- amorphous HfO2 with 6.7 OH per nm², reaction O-[C3H9Si]* + Y(MeCp)3 → O-Y(MeCp)2* + [C3H9Si]MeCp (Y(MeCp)3 = tris(methylcyclopentadienyl)yttrium) at a full inhibitor layer of (dimethylamino)trimethylsilane (bound by SiMe3(NMe2) + H* → SiC3H9* + C2H7N; 2.5 per nm²), less one molecule per cell,, 1.19 nm² cell, gas at 10 Pa: transition-state theory on rev-vdW-DF2//r²SCAN+rVV10 (remark: not checked against measurements; a higher saddle may lie on the way; a spectator ligand has slipped on or left its metal; one patch of a glass that a learned potential made; with estimated vibrations) log10 of the rate constant from the adsorbed state in s⁻¹ at 250 °C -21.8